Computed values

Zr₂Mn₅AlB₂ (P4/mbm, #127) | DFT-r2SCAN | density of states at the Fermi energy 0.53 per eV per atom